{"formula": "Co2VAl", "sg": "Fm-3m", "case": "(110) surface", "xc": "r2SCAN meta-GGA", "work function φ [eV]": 4.78}
{"formula": "Pd4 Rb1 S2(010) surface", "sg": "Cmmm", "xc": "r2SCAN meta-GGA", "work function φ [eV]": 1.26}